Computed values

formula; space group; system; method; result
Sn4Ge7Si; P3m1; -; PBE; density of states within about 0.4 eV of the Fermi level 0.129 states/eV per atom
Ti3Ta3Al2C4; P3m1; -; TPSS; density of states within about 0.4 eV of the Fermi level 0.356 states/eV per atom
TaNbN2; P2/m; -; PBEsol; density of states within about 0.4 eV of the Fermi level 0.419 states/eV per atom
monoclinic titanium molybdenum nitride (TiMoN2); Cc; +0.75% biaxial strain in the (100) plane; PBEsol; "density of states within about 0.4 eV of the Fermi level 0.384 states/eV per atom; energy relative to the unstrained cell 2.168 meV/atom; mean in-plane stress, positive in tension 5.229 GPa"
trigonal Sn5C7Si4; P3m1; -; LDA+SOC; density of states within about 0.4 eV of the Fermi level 0.278 states/eV per atom
orthorhombic platinum palladium silicide (Pt3PdSi2); Amm2; +1% biaxial strain in the (010) plane; WC; density of states within about 0.4 eV of the Fermi level 0.186 states/eV per atom
Nb8C5; R-3m; -; PBE; density of states within about 0.4 eV of the Fermi level 0.485 states/eV per atom
C14 TaFe2; -; -; SCAN; "density of states within about 0.4 eV of the Fermi level 0.947 states/eV per atom; spin polarisation near the Fermi level -6.75 %; largest spin moment on one atom 2.232 μB"